Computed values

Calculations on the (110) surface plane of GeV2O4F2 (space group Pnma, no. 62) (O termination above V) with r2SCAN+U yield a sphere-integrated magnetic moment of the topmost vanadium atoms of 1.49 μ_B. Calculations on the (110) surface plane of Ti5Se4 (space group I4/m, no. 87) (Se termination above Ti) with r2SCAN meta-GGA yield a sphere-integrated magnetic moment of the topmost titanium atoms of 0.90 μ_B. Calculations on the (103) surface of T′-Nd2CuO4 (space group I4/mmm) (ending in half a plane of O over O and Nd) with r2SCAN meta-GGA (remark: 4f moments left out) yield a sphere-integrated magnetic moment of the topmost copper atoms of 0.44 μ_B. With r2SCAN+U+rVV10, we obtain for the (100) surface plane of TiCs3Cl6 (space group C2/c, no. 15) (a half layer of TiCl2 termination above Cl) a sphere-integrated magnetic moment of the topmost titanium atoms of 0.79 μ_B. Calculations on the (0001) surface plane of kutnahorite (CaMnC2O6) (a half layer of Mn termination above CO3) with r2SCAN+U yield a sphere-integrated magnetic moment of the topmost manganese atoms of 4.01 μ_B. With r2SCAN meta-GGA, we obtain for the (110) surface of Lu2Ru2O7 (space group Fd-3m) (ending in half a plane of O over half a plane of LuRu, half a plane of O and LuRuO3) a sphere-integrated magnetic moment of the topmost ruthenium atoms of 1.08 μ_B. With r2SCAN meta-GGA, we obtain for the (001) surface plane of PtAgTeO6 (space group C2/c, no. 15) (a half layer of Ag termination above 3 O) a sphere-integrated magnetic moment of the topmost silver atoms of 0.00 μ_B. Calculations on the (121) surface plane of orthorhombic CrLaO3 (4 O termination above O) with r2SCAN+U yield a sphere-integrated magnetic moment of the topmost chromium atoms of 2.27 μ_B. With r2SCAN meta-GGA, we obtain for the (201) surface plane of Ta3GdO9 (space group C2/m, no. 12) (Gd termination above 2 O) a sphere-integrated magnetic moment of the topmost gadolinium atoms of 6.81 μ_B. Calculations on the (001) surface of Gd3(BO3)S3 (space group P-1) (ending in S over S and Gd) with r2SCAN meta-GGA yield a sphere-integrated magnetic moment of the topmost gadolinium atoms of 6.90 μ_B. Calculations on the (100) surface plane of Heusler SnFeRu2 (a half layer of Ru termination above FeSn) with r2SCAN meta-GGA yield a sphere-integrated magnetic moment of the topmost ruthenium atoms of 1.00 μ_B and a sphere-integrated magnetic moment of the topmost iron atoms of 3.28 μ_B. With r2SCAN+U, we obtain for the (110) surface plane of V2SiO4 (space group Pnma, no. 62) (2 O termination above SiO) a sphere-integrated magnetic moment of the topmost vanadium atoms of 1.34 μ_B.